When the yttrium rhodium iridium germanide Y$_{2}$RhIrGe$_{2}$ (space group Pmc2$_{1}$, no. 26) is calculated with r²SCAN (remark: metallic, and in good metals electrons carry most of the heat), the bulk over shear modulus is 2.04, the longitudinal sound speed is 4.95 km/s, the transverse sound speed is 2.69 km/s, the mean sound speed is 3.01 km/s, the Debye temperature is 337 K and the minimum lattice thermal conductivity is 0.82 W/(m K). We ran r2SCAN+rVV10 on As$_{5}$Te$_{7}$I (space group Cm, no. 8) and found that its shear modulus is 16.1 GPa, its Young's modulus is 39.0 GPa, its Poisson ratio is 0.21, its density is 5.86 g/cm³, its hydrostatic bulk modulus is 19.8 GPa and its universal anisotropy index is 1.6. We ran r²SCAN on intermetallic La$_{2}$IrPtZn$_{4}$ (space group Amm2, no. 38) and found that its elastic constant (C44) is 27.1 GPa, its elastic constant (C55) is 30.8 GPa and its elastic constant (C66) is 61.8 GPa. We ran r2SCAN+U on the lithium manganese bromide Li$_{2}$MnBr$_{4}$ (space group Cmmm, no. 65) and found that its largest spin moment within a sphere is 4.57 μB.